Formula; Symmetry; Case; Functional; Remark; Result
pristine Ta(110); -; "Si atom (in C3H9Si; bonded to 3 C, and to 3 Ta of the surface) of reacted SiMe3Cl (split into C3H9Si (on Ta) and Cl (on Ta)), coverage 0.81 per nm²"; RPBE ΔSCF on r²SCAN+rVV10 geometries; "its lab check passed, but had no case like this; other products may be lower"; BE(Si 2p3/2) relative to the Fermi edge with single-line experimental calibration 99.83 eV
Mg_i in amorphous TaB2; -; relaxed from the largest voids, mean over sites; RPBE on r²SCAN geometries; "not checked against measurements; a learned potential made the glass"; dissolution energy relative to bulk Mg 1.36 eV
SiH3SiH2SiH2 on Co/Si-terminated CoSi(100) + 3.2 Me-amd/nm² precoverage; -; 1.56 nm² cell, Me-amd: N,N'-dimethylacetamidinate; RPBE//rev-vdW-DF2; "the same calculation in rev-vdW-DF2 missed its lab check on clean surfaces; an adsorbate has partly split; an adsorbed state may be short-lived; the layer has a lower arrangement that the search missed; the clean surface was searched harder than the layer; the clean surface's cell may differ in width"; weakening of adsorption relative to the clean surface (positive if weaker) 3.18 eV
amorphous 1:4:1 indium-gallium-zinc oxide; -; "O atom (bonded to 1 In and 2 Ga; 2.69 Å from the defect) at an O vacancy holding two H (charge +2; as one H on metal and a hydroxyl; the missing O was bonded to 1 In, 1 Ga and 1 Zn; nearest metals Ga at 2.1 Å, Zn at 2.2 Å, In at 2.7 Å, Ga at 2.8 Å and Zn at 3.1 Å)"; LAK on r²SCAN geometries; "such values missed their lab check; a learned potential made the glass"; C_Q(¹⁷O) 5.57 MHz
alpha-Al2O3; R-3c; pair made of a H interstitial and Hf replacing Al (H_{i}–Hf_{Al}), charge -1, spin 1/2, about C1 symmetry, nucleus: O with 4 Al at 1.84 to 1.98 Å, 3.2 Å from the atom with the most spin; r²SCAN on HSE06 geometries; in a test radical the isotropic part was over 25% off the all-electron value; "isotropic part of the ¹⁷O hyperfine tensor -32.6 MHz; anisotropic ¹⁷O hyperfine coupling constant b (A∥ = a + 2b) -2.31 MHz"
clean RuO2(110); -; ordered monolayer of the carboxylic acid C13H26O2 (R-COOH → RCOO* + H*, R = dodecyl, H* on a surface anion), 5.1 molecules per nm², 2 per cell; rev-vdW-DF2; "not checked against measurements; r2SCAN+rVV10's magnetism here may be an artefact; not every molecule is bonded to the surface; protons moved, so the layer isn't quite the equation's product; without spin, though the layer may be magnetic"; "energy of reaction per attached molecule starting from the unfunctionalised substrate and the gas (negative if downhill) -2.74 eV; area-normalized reaction energy with respect to the uncoated substrate and the vapor (negative values favorable) -14.0 eV/nm²"
pristine GaP(110) surface; -; etch step HF(g) → F (on 1 Ga) + H (on 1 P) (HF splitting its H-F bond, starting over Ga and P), 1.25 nm² cell; r²SCAN+rVV10; not checked against measurements; "initial-state adsorption energy E_ads (negative values indicate binding) -0.67 eV; energy of the product relative to the separated reactants -1.04 eV; reaction energy ΔE for the same dissociation step (most stable product found relative to the isolated reactants, possibly bonded differently than in the equation) -1.26 eV"
GeSe2 (amorphous); -; reaction Ge-Se + NH3 → Ge-NH2 + H-Se of one molecule with one Ge-Se bond, at one 2.4 Å bond picked for a low product, with the attacked Ge bonded to 4 Se, and the leaving Se to 1 Se and 1 Ge at an angle of 108° to the bond; r²SCAN+rVV10; a learned potential made the glass; "ΔE_ZPE (free gas + empty glass → pre-reactive complex) 0.11 eV; ZPE(products) − ZPE(free reactant molecule) − ZPE(empty glass) -0.02 eV"
Si3N4-covered Si(001); -; "Si atom (bonded to 3 Si at 2.35 Å; 3.9 Å from the defect's centre; 9.2 Å into the Si from the interface) at a Si vacancy (charge -1; spin moment 1 μB; 9.3 Å into the Si from the interface) in a stack"; HSE06; one small model of the interface; IAO atomic charge of silicon in the electronic ground state -0.04 e
gaseous HfH4; -; name: hafnium tetrahydride; B2GP-PLYP-D3(BJ)//ωB97X-D3(BJ); this method's mean absolute error is over its lab check's limit; electron affinity E(optimized neutral) − E(optimized anion) 0.39 eV
polar o-phase (Pca21) ZrO2 (011) film with 12 layers of metal ions and vacuum on both sides; -; polar axis c, bare; r²SCAN+rVV10; "not checked against measurements; includes the effect of the field from its faces' net charge; it may have no barrier to the lower form; only metastable"; "excess normal force per unit width per face along the 5.27 Å cell edge (positive in tension) -1.83 N/m; surface excess stress per side of the slab, at right angles to the 5.27 Å cell axis (negative if compressive) 1.82 N/m; magnitude of the shear component of the excess stress per face along the 5.27 Å axis 0.49 N/m"
bare Ru(0001) surface; -; "band of the rock of CH3 bonded to N (the highest in wavenumber of 3 such; one mode per cell) at the reacting site after the step SiMe3* → SiMe2* + Me* (earlier: SiMe3(NMe2) dissociates at its bond to NMe2), 1.0 nm² cell"; r²SCAN+rVV10; "not checked against measurements; the product may have lower forms"; integrated IR absorption intensity per cell, polarised along the surface normal 2.4 km/mol
Al2O3 on InGaZn4O7 (both amorphous); -; "O atom (bonded to 1 H at 0.99 Å, 1 Zn at 1.97 Å and 1 In at 2.16 Å; bonded to the added H; 6.3 Å into the amorphous InGaZn4O7 from the interface) at N on O's site with added H (charge +3; spin moment 1 μB; 5.8 Å into the amorphous InGaZn4O7 from the interface) in a stack"; r²SCAN ΔSCF on HSE06 geometries; "atoms' shifts narrowly missed their lab check; one small model of the interface; the mean of any spin-split line; includes a wider rearrangement of the stack; atoms move off their sites"; O 1s BE shift (reference: mean peak position inside the amorphous InGaZn4O7, defect absent) 1.81 eV
wurtzite OZn; -; pair made of S replacing O and Cu replacing Zn (SO–CuZn), charge +2, C1 symmetry, local vibrational mode: the 3rd highest of 3 found about its light atoms, mostly of atoms other than the defect's S, in a phonon gap; HSE06 at r²SCAN's lattice; its lab check passed, but had no case like this; harmonic vibrational frequency 292 1/cm
SiCl2F2* on Si/Ti-terminated Ti5Si3(0001); -; -; detailed balance with unit sticking on rev-vdW-DF2; "this method missed its lab check on binding energies; the program warned about an electronic state"; "log10 k_des(200 °C) in s⁻¹ -5.6; log10 k_des(300 °C) in s⁻¹ -1.8; log10 k_des(400 °C) in s⁻¹ 0.9"
Si(100)-(2×1) passivated with one H per dimer atom (two per dimer); -; etch step Cl(g) → Cl (on its neighbour Si), with the surface's Si-Si parted (the first reaction of Cl• near the Si-Si back bond of (*Si)2(*SiH)SiCl), 1.18 nm² cell; r²SCAN+rVV10; "its electronic state is in doubt; the etchant has already bound at the start; the saddle may be that of another motion; without the halogen atom's spin-orbit coupling"; ZPE correction to the transition-state energy (vs. separated reactants) 0.00 eV
[Ce(C4H2O4)(H2O)8]+ in water; -; "capped square antiprismatic, doublet, ligand bound by 1 carboxyl O; ligand, in any protonation state: maleate"; B3LYP-D4/C-PCM with no outer waters; -; "O–H distance for the bond involving the most positive hydrogen atom 0.970 Å; zero-point vibrational energy 659.6 kJ mol⁻¹; cerium coordination number (CN) 9"
α-quartz SiO2(0001) with 9.7 geminal silanols per nm²; -; ordered monolayer of the aminosilane C15H36N2Si (O-H* + R-SiMe2(NMe2) → O-SiMe2R* + HNMe2, R = 11-aminoundecyl), 1.95 molecules per nm², 2 per cell; optB88-vdW on rev-vdW-DF2 geometries; "this kind of calculation missed its lab check; such changes were mostly too negative"; coating-induced vacuum level shift without band bending -0.86 eV
Mo_W defect in freestanding single-layer 2H-WS2 at +4% biaxial strain; -; -; rev-vdW-DF2; -; most stable charge state for E_F at midgap 0.00 e
reaction Hf(NH)Br2* + H* → Hf(NH)Br* + HBr* on the Hf/N-terminated HfN(100) surface; -; -; harmonic transition-state theory on RPBE//rev-vdW-DF2; "freeing the products takes more than this barrier; the path's real top is probably higher; only an estimate, as no saddle converged; a reactant or product has no intact minimum"; "base-10 logarithm of the per-site forward rate constant in s⁻¹ at 200 °C and unit coverages -15.1; base-10 logarithm of the per-site forward rate constant in s⁻¹ at 300 °C and unit coverages -10.0; base-10 logarithm of the per-site forward rate constant in s⁻¹ at 400 °C and unit coverages -6.4"
Ru transport along the coincidence interface of Cu(111) with β-Si3N4(0001); -; matched at 9:1 surface cells, rotated by 0°, Si3N4 strained by -0.3% and -0.3%; GGA-PBEsol; "the same calculation in r2SCAN missed its lab check; an idealized interface; may depend on the cell's width"; "migration energy of the Ru interstitial or interstitialcy along [-101] 2.35 eV; migration energy of the Ru interstitial or interstitialcy along [1-21] 2.35 eV"
atomic N adsorbed on Mo(110) precovered with 2.9 (CH3)3CN per nm²; -; 1.75 nm² cell; rev-vdW-DF2; -; "Bader charge on the adsorbate (net) -1.23 e; adsorbate-induced work function change 0.06 eV; harmonic ν_max of the adsorbate 553 1/cm"
4H-CSi; -; pair made of P replacing C and F replacing C (PC–FC), 4H polytype, charge +1, spin 1/2, on the quasi-cubic site of C and the quasi-cubic site of C, about C1 symmetry, nucleus: F with 1 Si at 1.63 Å, part of the defect, 2.23 Å from the atom with the most spin; HSE06; in a test radical the isotropic part was over 25% off the all-electron value; "¹⁹F principal hyperfine coupling constant (smallest in magnitude) 476 MHz; intermediate-magnitude principal value of the ¹⁹F hyperfine tensor 481 MHz; largest-magnitude principal value of the ¹⁹F hyperfine tensor 633 MHz; core-polarization contribution to the isotropic ¹⁹F hyperfine constant -22.5 MHz"
OsAl; Pm-3m; free-standing 0.99 nm diameter [110] nanowire, 24 atoms per repeat, as Al12Os12; r²SCAN; partly reconstructed from the ideal cut; Fermi-level DOS per atom 0.224 states/(eV atom)
the aqueous cleavage of the Si-N bond of Si(OH)3-NHSiH3 (a cluster model of silicon nitride) by water; -; 1 further explicit water, in pure water, associative path; ωB97M-V/C-PCM//B3LYP-D4; "this method missed its lab check; in ωB97M-V/SMD it lies below a neighboring minimum, so is no barrier from that side"; G(TS2) − G(separated reactants) for the Si–N bond-breaking step at 25 °C 24.0 kJ mol⁻¹
gas-phase ligand exchange MoHCp(CO)3 + Al(CH3)3 → Mo(CH3)Cp(CO)3 + AlH(CH3)2; -; -; ωB97X-D3(BJ); -; "length of the newly formed Mo–C bond in the first product 2.29 Å; Mayer bond order of the new Mo-C bond in the first product 0.96; Mo Hirshfeld charge (first product) 0.35 e; r_Al–H (new bond in product 2) 1.59 Å; Mayer bond index for the Al-H bond formed in the second product 0.94; q_Hirshfeld(Al) in product 2 0.55 e"
one added water molecule (whole or as two hydroxyls) in amorphous In-Ga oxide (In:Ga = 2:1); -; mean over sites beside voids, Fermi level at the conduction band minimum, against water vapour; HSE06 (relaxed in HSE06); "a learned potential made the glass; not checked against measurements, and a related check on crystals missed; without dispersion"; ΔH_f, charge 0, as a pair of hydroxyls -0.84 eV
C2SiTi3; P6_3/mmc; Bi replacing Ti (BiTi), the lowest of the inequivalent sites; r²SCAN; not checked against measurements; solution energy of Bi relative to bulk Bi and bulk Ti 6.37 eV
β-phase Ga2O3 (010) facet with a hydroxyl layer of 5.8 terminally bound and 5.8 bridge-bonded OH per nm²; -; "Cl atom (in Cl5Si2; bonded to Si; one of 4 alike) of the adsorbed product of the step O-H* + Si2Cl6 → O-Si(SiCl3)Cl2* + HCl (SiCl3 = trichlorosilyl), coverage 0.73 per nm²"; r²SCAN+rVV10; the product may have lower forms; "bond distance R(Cl–Si) 2.03 Å; height relative to the topmost heavy atom of the surface before adsorption 4.3 Å"
aqueous SiF3-BH3⁻; -; before any attack on the bond shown by the dash; ωB97M-V/SMD//B3LYP-D4; continuum solvation is poor at so high a charge; "Wiberg bond index of the Si–B bond to the leaving group 1; partial charge on the central Si from IAO population analysis 1.78 e; leaving-boron IAO charge -0.82 e; HOMO level -9.760 eV; LUMO eigenvalue (state may have diffuse character) 0.882 eV"
B2Hf; P6/mmm; V_B–N complex; r²SCAN; not checked against measurements; "base-10 logarithm of the number of vacancies per host atom needed to bind half of the nitrogen atoms at 100 °C -39.0; base-10 logarithm of the number of vacancies per host atom needed to bind half of the nitrogen atoms at 400 °C -21.9; base-10 logarithm of the number of vacancies per host atom needed to bind half of the nitrogen atoms at 800 °C -14.0"
otherwise bare InN(10-10); -; reaction CH3* + H* → CH4(g) (recombinative desorption) at two bonded surface atoms (In-CH3 and N-H), 1.61 nm² cell; HSE06-D3(BJ)//r²SCAN+rVV10; r2SCAN+rVV10 missed its lab check on barriers; "activation energy 2.44 eV; backward barrier from the adsorbed products 1.00 eV"